DFT results

Within DD-PBE0 on HSE06 geometries, a Fe atom occupying a Ti lattice site in rutile titanium dioxide (charge +1, spin 3/2, about C2v symmetry, nucleus: Ti with 6 O at 1.92 to 2.02 Å, 2.94 Å from the atom with the most spin, mean of 2 alike) (remark: hardly checked against measurements for such a metal; this charge is never the stable one; the ground state is unsure) is found to have an isotropic hyperfine parameter a for ⁴⁷Ti of -2.87 MHz and an anisotropic HFCC b(⁴⁷Ti) in A∥ = A_iso + 2b of -0.46 MHz. A vacancy of Ti in tetragonal SrTiO3 [I4/mcm] (charge -1, spin 1/2, about C1 symmetry, nucleus: Ti with 6 O at 1.78 to 2.39 Å, 3.39 Å from the atom with the most spin) was studied in r2SCAN on HSE06 geometries (remark: this charge is never the stable one; the state is in doubt; some of the distortion may be the host's own; in a test radical the isotropic part was over 25% off the all-electron value), where its isotropic hyperfine parameter a for ⁴⁷Ti equals 0.25 MHz and its anisotropic HFCC b(⁴⁷Ti) in A∥ = A_iso + 2b equals -0.91 MHz.